Simulation summary

| compound | space group | theory | result |
|---|---|---|---|
| tetragonal Mn₂OS | I4̄2d, tetragonal | GGA-PBE | net magnetic moment μ 0.00 μB/atom |
| tetragonal perovskite BiCoO₃ | - | r2SCAN+U | net magnetic moment μ 0.00 μB/atom |
| MoN2Br2 | C2/m | r²SCAN | net magnetic moment μ 0.00 μB/atom |
| monoclinic Ni₁₀Bi₁₁ | C2/m, monoclinic | r2SCAN+rVV10 | mass per unit volume 9.99 g cm⁻³; E_compound − E_competing phases 19 meV/atom; E_coh 3.66 eV/atom; total density of states (TDOS) at EF 0.65 per eV per atom |
| trigonal CoMnS₂ | P3̄m1, trigonal | r2SCAN+rVV10 | calculated bandgap energy 0.00 eV |
| hexagonal WSi₂N₄ | P6₃/mmc, hexagonal | HSE | calculated bandgap energy 2.58 eV |
| Sr3CaMn2O6(OH)2 | P1 | r2SCAN+rVV10 | ΔEf -2.51 eV/atom |
| MnRuO4 | Cmmm | r2SCAN+U | current spin polarization along the optimal direction 0.0 %; maximal altermagnetic spin-splitting energy 0.00 eV; mean altermagnetic band splitting 0.000 eV |